Simulation summary

compound	space group	case	method	remark	result
initially bare Al(100), after adsorbing 3.1 F per nm²	-	reaction F(g) → F(surface), 1.27 nm² cell	rev-vdW-DF2//r²SCAN+rVV10	r2SCAN+rVV10 missed its lab check; a rebuilt layer, which a real surface needn't reach	mean reaction energy (from zero up to this coverage) -5.62 eV
electron-induced dipolar dissociation of gaseous ZrFCl into Cl⁻ and ZrF⁺	-	-	r²SCAN-D4//ωB97X-D3(BJ)	not checked against measurements	thermochemical threshold energy at 0 K 8.43 eV
pair of W(110) electrodes separated by amorphous HfO2	-	O atom (bonded to 1 W at 1.98 Å and 3 Hf at 2.16 to 2.55 Å; 2.2 Å into the amorphous HfO2 from the electrode's outer plane) in a stack	LAK ΔSCF on r²SCAN geometries	atoms' shifts narrowly missed their lab check; one small model of the interface; the stack has a lower, rebuilt form; the oxide's binding energies are probably too high	core-level O 1s binding energy (from the Fermi level, calibrated to one measured line) 530.54 eV
SiMe3(NHSiMe3) adsorbed on bare Ta(110)	-	coverage 0.81 per nm², intact	rev-vdW-DF2	the same calculation in r2SCAN+rVV10 missed its lab check	adsorption energy (negative if bound) -0.59 eV
InGaZnO4 with an amorphous structure	-	In atom (neighbours O at 2.06, 2.08, 2.10, 2.10 and 2.20 Å; nearest metal Ga at 3.15 Å), defect-free, quenched sample 5	r²SCAN	not checked against measurements; a learned potential made the glass	initial-state In 1s binding-energy shift (relative to its element's mean in the defect-free film) -0.15 eV
amorphous Si2N2O with 1.7 NH2, 3.4 OH and 3.4 NH per nm²	-	reaction O-H* + HfCl4 → O-HfCl3* + HCl, 1.18 nm² cell, gas at 10 Pa	transition-state theory on rev-vdW-DF2//r²SCAN+rVV10	not checked against measurements; its edge-sharing tetrahedra may be unusually reactive; one patch of a glass that a learned potential made; the adsorbed by-product has given its proton to another atom; the slab has a lower form	Arrhenius activation energy of desorption of the gaseous product (250 °C) 0.52 eV; log10 of the rate constant of desorption of the gaseous product in s⁻¹ (250 °C) 11.1
NH3 adsorbed on Al/Co-terminated CoAl(110)	-	-	rev-vdW-DF2	this method missed its lab check on binding energies	harmonic free energy of adsorption at 10 Pa (200 °C) 0.21 eV; harmonic free energy of adsorption at 10 Pa (300 °C) 0.43 eV; harmonic free energy of adsorption at 10 Pa (400 °C) 0.65 eV
Al/W co-substituted ZrO2 (monoclinic, P21/c) with cation fractions of 12.5% and 6.25%, respectively	-	stress-free, one quasi-random Zr26Al4W2O64 cell	PBEsol	not checked against measurements	shortest edge of the pseudocubic cell 5.082 Å; middle edge of the pseudocubic cell 5.114 Å; longest edge of the pseudocubic cell 5.311 Å
a free-standing (112) film of 8 cation layers cut from tetragonal (P42/nmc) ZrO2	-	indexed on a 3.6 × 3.6 × 5.2 Å cell, with 1 × (O replaced by 2 F) on each face per 37 Å² cell	LDA on r²SCAN+rVV10 geometries	not checked against measurements; it may have no barrier to the lower form; only metastable	surface energy (mean of both faces, relative to the crystal and free HF and H2O at 0 K) 0.5 J/m2; energy relative to the bulk monoclinic (P21/c) phase and free HF and H2O at 0 K 194.6 meV per cation; energy change from the bare film (per O replaced by 2 F, taking up HF and giving off H2O, negative if favorable) -3.030 eV; magnitude of the difference between its faces' vacuum levels 0.01 eV
Sc at the Σ5 [001] symmetric tilt grain boundary with (210) boundary plane in fcc Ir	-	1.21 solute atoms per nm²	r²SCAN	this method missed its lab check	segregation energy from its most stable site in bulk Ir (negative if bound) (most stable site) -0.77 eV
ion-pair production in the gas phase (e + Ir(NH2)3 → Ir(NH2)2⁺ + NH2⁻ + e)	-	-	CCSD(T)//ωB97X-D3(BJ)	not checked against measurements; a ground state's spin is unsure	thermochemical threshold energy at 0 K 10.72 eV
S vacancy near the interface of amorphous SiO2 on monolayer MoS2	-	1.5 Å into the monolayer MoS2 from interface 2, at a site bonded to 3 Mo	HSE06+D3(BJ)	one site in one model; the defect moves or rebonds away from this site; this method missed its lab check	isotropic Mo-95 hyperfine coupling of the atom with the most spin (charge state +1) -26.1 MHz
AlN(10-10) with Al-NH2 and N-H surface groups, one on each top Al and N atom	-	reaction N-AlMe2* + N2H4 → N-AlMe(NHNH2)* + CH4 (co-reactant's ligand exchange; following N-H* + AlMe3 → N-AlMe2* + CH4; the grafted Al is bonded to one N and one NH2 of the surface), 0.93 nm² cell	rev-vdW-DF2//r²SCAN+rVV10	not checked against measurements	adsorption energy before reaction (negative if bound) -0.46 eV; reaction energy (from the separated reactants to the separated products) -0.61 eV; reaction energy (from the separated reactants to the separated products, at the best site found) -1.15 eV; reaction energy (from the separated reactants to the adsorbed products, before desorption) -0.76 eV; desorption energy of the gaseous product 0.16 eV
Sb_5 cluster on the clean distorted cubic TaN(100) surface	-	lowest form found, unreacted with the surface	r²SCAN+rVV10	this method missed its lab check; a larger cell may hold a lower, longer shape; the slab's magnetism may be an artefact; a soft, vacancy-free slab, unlike the real crystal	binding energy per atom against isolated adatoms (positive if bound) 0.44 eV; energy to detach one atom as an isolated adatom 0.23 eV; binding energy per atom against free atoms (positive if bound) 3.40 eV; energy to split into adsorbed clusters of 3 and 2 atoms 0.09 eV
clean RuAl(110) slab	-	O atom (in C5CrO5; bonded to C and Cr) of reacted Cr(CO)6 (split into C5CrO5 (on Al and Ru) and CO (on Al and Ru)), coverage 1.00 per nm²	r²SCAN ΔSCF on r²SCAN+rVV10 geometries	its lab check passed, but had no case like this; other products may be lower	core-level O 1s binding energy (from the Fermi level, calibrated to one measured line) 530.95 eV
HfZrO4	P-1	interstitial Na, an ordered alloy	HSE06	a lower state may be missing; the carriers may be the host's own; a further charge may be stable; this method missed its lab check	highest stable charge 1 e; lowest stable charge 0.00 e